Simulation summary

- LiBiSe2 in Fd-3m: r2SCAN+rVV10 bulk modulus 42 GPa
- Sc6SeO12 in R-3: r²SCAN bulk modulus 184 GPa
- MnRu3 in P63/mmc: r²SCAN bulk modulus 235 GPa
- Ni4Pd in Immm: r²SCAN bulk modulus 206 GPa
- CaMnF4 in P21/c: GGA-PBEsol bulk modulus 67 GPa
- LuPt2In in P6_3/mmc: r²SCAN bulk modulus 143 GPa
- L12 Pt3Sn: DFT-LDA bulk modulus 246 GPa
- aluminum carbide (Al4C3) in R-3c: r²SCAN bulk modulus 139 GPa [lab value: Al4C3 (R-3m): bulk modulus 233 GPa]
- CoTa2F12·2H2O in P-1: r2SCAN+U+rVV10 bulk modulus 19 GPa
- MgHg4S5 in I-4: r2SCAN+rVV10 bulk modulus 61 GPa
- ThNi2P2 in Pnma: r²SCAN bulk modulus 152 GPa
- Li7Ag2As3 in Cc: r²SCAN bulk modulus 51 GPa
- TaIr2 in Cmmm: r²SCAN bulk modulus 324 GPa
- Li7BiTe2 in Immm: r2SCAN+rVV10 bulk modulus 28 GPa
- YHf7S12 in C2/m: r²SCAN bulk modulus 80 GPa
- LaCu2NiFe4O12 in Immm: r2SCAN+U bulk modulus 205 GPa
- SbP4O12 in P-1: r2SCAN+rVV10 bulk modulus 37 GPa
- Sn4B2O11 in P2: r²SCAN bulk modulus 174 GPa
- Sc6Cu2O in P2_1/c: r2SCAN+rVV10 bulk modulus 89 GPa
- BaSiTeO6 in P312: r2SCAN+rVV10 bulk modulus 120 GPa
- Bi2Sc3Zr3N4 in Pnnm: r²SCAN bulk modulus 145 GPa
- Sm4(HO2)(SeO3)4(OH)3·4H2O in P1: r2SCAN+rVV10 bulk modulus 54 GPa
- NiMoO(PO4)2 in Pnma: r2SCAN+U bulk modulus 45 GPa
- Nb4SeS7 in P-3m1: r2SCAN+rVV10 bulk modulus 50 GPa